Calculated properties

Formula & Space group & System & Functional & Density of states N(E) averaged over approximately E_F ± 0.2 eV [states/eV per atom] \\
\hline
PdAuIn₂ & Fm-3m & (110) slab, slab thickness = 7.0 Å & DFT-r2SCAN & 0.299 \\